Computed values

formula & symmetry & case & functional & instantaneous KE of the primary recoil (t = 652.94 fs) [eV] \\
\hline
GaSb & F-43m, no. 216 & Ga primary knock-on atom (PKA), primary knock-on atom with 4 bonds to Sb, initial kinetic energy 7.57 eV, directed along [0.27 -0.77 1], 48° from head-on with a bonded neighbor, aimed 1.1 Å wide of the Ga atom 4.2 Å ahead, one 144-atom simulation at 0 K & r²SCAN molecular dynamics & 0.02 \\